Simulation summary

BaSbF (#11) | r2SCAN+rVV10 | abs. cross section per particle volume (small sphere in water, 400–700 nm) 24 μm²/μm³ | abs. cross section per particle volume (small sphere in water, 700–1350 nm) 3.0 μm²/μm³
Na₂LaCeSe₄ (sodium lanthanum cerium selenide) (#10) | r2SCAN+rVV10 | mean Bader effective charge QB of Na 0.86 e | mean Bader effective charge QB of La 1.84 e | mean Bader effective charge QB of Ce 1.81 e | mean Bader effective charge QB of Se -1.34 e
La₂Rh₄PtSb₃ (lanthanum rhodium platinum antimonide) (#115) | r2SCAN | R(450 nm) 44 % | R(550 nm) 48 % | R(633 nm) 52 % | R(650 nm) 53 %
Sc₃RuRh₂Al₃ intermetallic (#189) | r2SCAN | magnitude of the Al quadrupole coupling constant 5.17 MHz | maximum aluminum nuclear quadrupole resonance (NQR) frequency 1.46 MHz
Ti₃CBi (#63) | r2SCAN | R(450 nm) 43 % | R(550 nm) 45 % | R(633 nm) 47 % | R(650 nm) 47 %
Ca₅Sn₂Te₂ (calcium tin telluride) (#64) | r2SCAN+rVV10 | minimum Sn–Sn interatomic distance 2.94 Å | minimum Ca–Sn interatomic distance 3.23 Å | minimum Ca–Te interatomic distance 3.23 Å
Sc4Ni2Ga5 (P2/m) | r2SCAN | real relative permittivity (n² − k²) at 633 nm -4.0 | Im(ε) at 633 nm 15
K₅PaTe₅ (potassium protactinium telluride) (#12) | r2SCAN+rVV10 | enthalpy of formation -1.17 eV per atom